TmCoO3 [Pnma] by r2SCAN+U shifted to the HSE06 gap => refractive index at long wavelengths 2.32, electronic permittivity 5.40, refractive index at 589 nm 2.44, birefringence at long wavelengths 0.050, birefringence at 589 nm 0.062, Abbe number 13
Na2Ag3F8 [No. 2] by r2SCAN shifted to the HSE06 gap => refractive index at long wavelengths 1.62, electronic permittivity 2.63, refractive index at 589 nm 1.69, birefringence at long wavelengths 0.191, birefringence at 589 nm 0.224, Abbe number 8.9
MgMnZrS4 [Imma] by r2SCAN shifted to the HSE06 gap => refractive index at long wavelengths 2.56, electronic permittivity 6.57, refractive index at 589 nm 3.03, birefringence at long wavelengths 0.135, birefringence at 589 nm 0.461, onset of direct absorption at 1 per μm 2.09 eV
C3H11ClNOP [No. 2] by r2SCAN+rVV10 shifted to the HSE06 gap => refractive index at long wavelengths 1.60, electronic permittivity 2.55, refractive index at 589 nm 1.61, birefringence at long wavelengths 0.032, birefringence at 589 nm 0.034, Abbe number 57
Ac3FeO6 [No. 36] by r2SCAN+U shifted to the HSE06 gap => refractive index at long wavelengths 1.96, electronic permittivity 3.83, refractive index at 589 nm 2.00, birefringence at long wavelengths 0.018, birefringence at 589 nm 0.021, Abbe number 34
Ca2Bi2O2S3 [C2/m] by r2SCAN shifted to the HSE06 gap => refractive index at long wavelengths 2.73, electronic permittivity 7.45, refractive index at 589 nm 3.05, birefringence at long wavelengths 0.636, birefringence at 589 nm 0.924, onset of direct absorption at 1 per μm 2.41 eV
Mg2Al4Si5O18 [P1] by r2SCAN shifted to the HSE06 gap => refractive index at long wavelengths 1.51, electronic permittivity 2.27, refractive index at 589 nm 1.52, birefringence at long wavelengths 0.010, birefringence at 589 nm 0.011, Abbe number 80; vs observed: Mg2Al4Si5O18 (cordierite): refractive index = 1.55 (at 589 nm, single value listed); Mg2Al4Si5O18 (cordierite, Cccm): size of the birefringence = 0.011 (single crystal, at 589 nm)
CsUTaO6 [Imma] by r2SCAN shifted to the HSE06 gap with spin–orbit coupling => refractive index at long wavelengths 2.00, electronic permittivity 4.01, refractive index at 589 nm 2.06, birefringence at long wavelengths 0.023, birefringence at 589 nm 0.026, Abbe number 22
YScO2Te [No. 11] by r2SCAN shifted to the HSE06 gap => refractive index at long wavelengths 2.45, electronic permittivity 6.01, refractive index at 589 nm 2.61, birefringence at long wavelengths 0.155, birefringence at 589 nm 0.210, onset of direct absorption at 1 per μm 3.12 eV
C16H18N4S2 [P21/c] by r2SCAN+rVV10 shifted to the HSE06 gap => refractive index at long wavelengths 1.81, electronic permittivity 3.28, refractive index at 589 nm 1.87, birefringence at long wavelengths 0.263, birefringence at 589 nm 0.315, Abbe number 17
SiH4Te [No. 38] by r2SCAN+rVV10 shifted to the HSE06 gap => refractive index at long wavelengths 1.94, electronic permittivity 3.76, refractive index at 589 nm 2.02, birefringence at long wavelengths 0.425, birefringence at 589 nm 0.506, Abbe number 17
CsRhMo2O8 [No. 164] by r2SCAN shifted to the HSE06 gap => refractive index at long wavelengths 2.00, electronic permittivity 4.00, refractive index at 589 nm 2.08, birefringence at long wavelengths 0.096, birefringence at 589 nm 0.138, Abbe number 16
MgSnF4 [No. 2] by r2SCAN shifted to the HSE06 gap => refractive index at long wavelengths 1.72, electronic permittivity 2.95, refractive index at 589 nm 1.76, birefringence at long wavelengths 0.100, birefringence at 589 nm 0.128, Abbe number 25
copper oxychloride [No. 12] by r2SCAN shifted to the HSE06 gap => refractive index at long wavelengths 1.82, electronic permittivity 3.31, refractive index at 589 nm 1.86, birefringence at long wavelengths 0.072, birefringence at 589 nm 0.086, Abbe number 24; vs observed: Cu2(OH)3Cl (atacamite, Pnma): refractive index = 1.86 (at 589 nm, single value), size of the birefringence = 0.05 (at 589 nm)
Cu2Fe3Sb(PO4)6 [No. 1] by r2SCAN+U shifted to the HSE06 gap => refractive index at long wavelengths 1.75, electronic permittivity 3.08, refractive index at 589 nm 1.80, birefringence at long wavelengths 0.085, birefringence at 589 nm 0.109, Abbe number 20
K2NaIrF6 [No. 87] by r2SCAN shifted to the HSE06 gap => refractive index at long wavelengths 1.51, electronic permittivity 2.27, refractive index at 589 nm 1.52, birefringence at long wavelengths 0.001, birefringence at 589 nm 0.001, Abbe number 77
C12H18O4 [P-1] by r2SCAN+rVV10 shifted to the HSE06 gap => refractive index at long wavelengths 1.59, electronic permittivity 2.53, refractive index at 589 nm 1.60, birefringence at long wavelengths 0.053, birefringence at 589 nm 0.055, Abbe number 67
K2B2Se3O10 [No. 62] by r2SCAN shifted to the HSE06 gap => refractive index at long wavelengths 1.67, electronic permittivity 2.80, refractive index at 589 nm 1.70, birefringence at long wavelengths 0.054, birefringence at 589 nm 0.060, Abbe number 42
ordered RbI0.75Br0.25 [No. 65] by r2SCAN+rVV10 shifted to the HSE06 gap => refractive index at long wavelengths 1.68, electronic permittivity 2.81, refractive index at 589 nm 1.71, birefringence at long wavelengths 0.001, birefringence at 589 nm 0.001, Abbe number 29
KLi2ScCl6 [No. 146] by r2SCAN shifted to the HSE06 gap => refractive index at long wavelengths 1.70, electronic permittivity 2.88, refractive index at 589 nm 1.72, birefringence at long wavelengths 0.001, birefringence at 589 nm 0.001, Abbe number 37
BaVMo2O8 [No. 164] by r2SCAN+U shifted to the HSE06 gap => refractive index at long wavelengths 2.23, electronic permittivity 4.99, refractive index at 589 nm 3.57, birefringence at long wavelengths 0.154, birefringence at 589 nm 1.304, onset of direct absorption at 1 per μm 1.88 eV
CaV2O6 [C2/m] by r2SCAN shifted to the HSE06 gap => refractive index at long wavelengths 2.19, electronic permittivity 4.79, refractive index at 589 nm 2.28, birefringence at long wavelengths 0.210, birefringence at 589 nm 0.242, Abbe number 18
cubic cesium calcium bromide by r2SCAN+rVV10 shifted to the HSE06 gap => refractive index at long wavelengths 1.74, electronic permittivity 3.02, refractive index at 589 nm 1.77, Abbe number 35, onset of direct absorption at 1 per μm 5.99 eV, calculated onset above band gap 0.27 eV
YMnInS3 [No. 63] by r2SCAN shifted to the HSE06 gap => refractive index at long wavelengths 2.57, electronic permittivity 6.58, refractive index at 589 nm 2.81, birefringence at long wavelengths 0.084, birefringence at 589 nm 0.109, onset of direct absorption at 1 per μm 2.65 eV